Simulation summary

formula	symmetry	system	theory	remark	result
orthorhombic SrAg$_2$Ta$_2$O$_7$	Immm, #71	-	DFT (r2SCAN)	without LO-TO splitting	top optical phonon 761 cm⁻¹
trigonal Ag$_2$Sc$_2$ZrS$_6$	P$\bar{3}$1m, #162	valence-band holes	r²SCAN + SOC	The undoped crystal's own electrons and holes change the coefficient by 10 μV/K or more up to 10¹⁸ per cm³ at 900 K, and the second set's often at heavier doping and lower temperature too. Those values hang on the gap, and on giving electrons and holes the same relaxation time. r2SCAN usually makes a gap too narrow. HSE06 gives these bands a gap of 1.69 eV	highest power factor over relaxation time (300 K) 30 ×10¹⁰ W/(m K² s); highest power factor over relaxation time (600 K) 58 ×10¹⁰ W/(m K² s); highest power factor over relaxation time (900 K) 86 ×10¹⁰ W/(m K² s)
monoclinic Ag$_2$In$_2$GeS$_6$	Cc, #9	-	DFT (r2SCAN)	-	refractive indices for light polarised (along b) 2.405; refractive indices for light polarised (at θ = 53° from z and φ = 0° from x) 2.462; refractive indices for light polarised (at θ = 37° from z and φ = 180° from x) 2.483
orthorhombic strontium orthogermanate	Pna2$_1$, #33	-	DFT (r2SCAN)	without LO-TO splitting	top optical phonon 806 cm⁻¹
trigonal BiHfTaO$_6$	P$\bar{3}$1c, #163	-	hybrid DFT (HSE06)	-	electronic permittivity 4.84; refractive index 2.20; birefringence 0.078; reflectance below the gap 0.141; electronic polarisability 16.6 Å³ per formula unit
monoclinic ZnSn$_2$F$_6$	P2$_1$/c, #14	for T = 300 K	DFT (r2SCAN)	-	frequency below which heat is carried (50%) 27 cm-1; frequency below which heat is carried (90%) 158 cm-1
MgWO4	P2/c	-	DFT (r2SCAN)	-	band gap's slope at 300 K (by vibrations at a fixed lattice) -0.46 meV/K; band gap's zero point shift (by vibrations at a fixed lattice) -543 meV; band gap's shift at 300 K (by vibrations at a fixed lattice) -603 meV
Ba₄La₂O₁₂RuSb	C2/m, monoclinic	at 300 K	DFT (r2SCAN)	-	lattice thermal conductivity 1.5 W/(m K); isotopically pure lattice thermal conductivity 1.5 W/(m K); lattice thermal conductivity in 100 nm grains 1.4 W/(m K); lattice thermal diffusivity 0.67 mm²/s; isochoric heat capacity 2.18 MJ/(m³ K); heat capacity weighted anharmonic linewidth percent of frequency 4.4